Calculated properties

Calculations on CH2(ads) → CH(ads) + H(ads) on the Rh(100) surface with optB88-vdW//rev-vdW-DF2 (remark: not checked against measurements) yield a ΔrE for separately adsorbed species of -0.76 eV.